Calculated properties

Q: What does TASK give for interstitial F atom in the vicinity of the a-HfO2/a-InGaZn4O7 interface (0.0 Å into the amorphous InGaZn4O7 from interface 1, bonded to 2 Hf + 1 Zn at charge -1) (remark: one site in one model; shallow levels aren't counted; includes a wider rearrangement of the stack)?
A: The stable charge q between the valence and conduction band edges of a-InGaZn4O7 is -1 e.